Computed values

When LiTaO3 (space group R3c) (LiNbO3-type structure, in shear on (0001) along [-1100], other stresses relaxed) is calculated with DFT-r2SCAN (remark: past the first instability in r2SCAN), the smallest lithium–oxygen separation at maximum stress between atoms that were neighbours at zero strain is 1.97 angstrom, the maximum Li–O bond length at peak stress (bonds as defined in the unstrained crystal) is 2.60 angstrom, the smallest tantalum–oxygen separation at maximum stress between atoms that were neighbours at zero strain is 1.85 angstrom and the maximum Ta–O bond length at peak stress (bonds as defined in the unstrained crystal) is 2.42 angstrom.